Computed values

With DFT-r2SCAN, we obtain for Na$_2$W$_6$N$_9$ [P-62m] a magnetic moment of 0.00 Bohr magnetons per atom.
With DFT-r2SCAN, we obtain for alpha-cadmium diphosphide a bulk modulus B$_0$ of 62 GPa.
Calculations on ScMg$_4$Rh$_4$Ga [R-3m] with DFT-r2SCAN yield a magnetic moment of 0.00 Bohr magnetons per atom.
With DFT-r2SCAN, we obtain for the (001) facet of MnFeOs$_3$ [Cmcm] (slab: large) an energy of oxygen adsorption with the regularized-restored SCAN (r²SCAN) functional of -0.87 eV and a r2SCAN adsorption energy of N relative to that of O of -0.34 eV.
Calculations on ordered Hf$_{0.25}$Zr$_{0.75}$O$_2$ [I-42m] with DFT-r2SCAN yield a modulus of rigidity of 67 GPa and a Young's modulus of 180 GPa.
With DFT-r2SCAN, we obtain for a dilute Cu impurity in Ti$_2$TaW$_2$C$_5$ [R-3m] a solution enthalpy ΔH$_{sol}$ of copper of -0.12 eV, an enthalpy of solution of Cu at saturation of -0.12 eV, a change in supercell volume due to one Cu atom of -3.1 Å3 and a ΔH$_{sol}$(saturation) − ΔH$_{sol}$(elemental reference) of 0.00 eV.
Calculations on Tl$_2$Cu$_7$Mg$_{16}$Al$_7$Se$_{32}$ [Amm2] with r2SCANh yield a magnetic moment of 0.00 Bohr magnetons per atom.
As measured, Lu2O2S (P-3m1) has a density of 8.9 g/cm³. With DFT-r2SCAN, we obtain for Lu2O2S [P-3m1] a density ρ of 8.87 g/cm³, an energy relative to competing phases of -96 meV atom⁻¹ and an atomization energy per atom of 6.87 eV per atom.
Calculations on 2H-AuAlO$_2$ [P6$_3$/mmc] with DFT-r2SCAN yield a modulus of rigidity of 78 GPa and a Young's modulus of 205 GPa.
With DFT-r2SCAN, we obtain for Pr$_4$Th$_6$H$_6$Se$_{15}$ [P6$_3$/m] a weighted surface energy of the Wulff shape of 0.43 J/m², a proportion of the equilibrium particle surface occupied by the dominant facet type of 83 %, a flatness of the Wulff construction of 1, an elongation of the Wulff shape of 2.8, a sphericity of the Wulff shape of 0.79 and an energy of formation for a particle 5 nanometres in size of -1.717 eV per atom.
With DFT-r2SCAN, we obtain for KSnIBr$_2$ [Pnma] a bulk modulus B$_0$ of 16 GPa.
With DFT-PBEsol, we obtain for LaZr$_{35}$ [P-6m2] a density ρ of 6.78 g/cm³, an energy relative to competing phases of 18 meV atom⁻¹ and a Fermi-level density of states of 0.95 per eV per atom.
With the study of doping limits (r2SCAN+rVV10, against HSE06's band edges), we obtain for gallium selenide [C2/m] a lowest Fermi level attainable by p-type doping, referenced to the VBM of -0.40 eV.
Calculations on the (111) facet of Ra$_2$InPaO$_6$ [P4/mmm] with DFT-r2SCAN yield an E$_{surf}$ of 1.29 J/m².
With DFT-r2SCAN, we obtain for hexagonal nickel(II) telluride a modulus of rigidity of 34 GPa and a Young's modulus of 85 GPa.
With the study of a defect (r2SCAN, against HSE06's band edges, with one trapped carrier's self-interaction removed), we obtain for Be$_\text{Al}$ in Na$_4$Ag$_4$GaAl$_7$O$_{16}$ [P3m1] a formation energy of the dopant with the Fermi level at midgap of 1.60 eV.
With r2SCAN+U+rVV10, we obtain for CoMnO4 [Pmm2] a magnetic moment of 0.17 Bohr magnetons per atom.
Calculations on the (101) surface of PtSbAs [Pnma] with DFT-r2SCAN yield a workfunction of 4.87 eV.
With DFT-r2SCAN, we obtain for Zr$_2$NiN [Cmcm] a computed bandgap energy of 0.00 eV.
Calculations on the (001) surface of RbTl3Ca8CoTa9NbSbO39 [P1] (on: anion) with DFT-r2SCAN yield an anion-site hydrogen adsorption energy ΔE$_{ads}$ of -0.92 eV.
Calculations on Cs$_2$Zn$_3$S$_4$ [Ibam] with DFT-r2SCAN yield a V/N of 25.8 Å^3/atom.
With DFT-r2SCAN, we obtain for the (010) surface of CaPtIn2 [Cmcm] a workfunction of 3.03 eV.
Calculations on LaOSe [I4/mmm] with DFT-HSE06 yield a formation enthalpy of -2.72 eV per atom.
With DFT-r2SCAN, we obtain for Ti$_4$Al$_2$Bi [P4/mmm] a V/N of 17.9 Å^3/atom.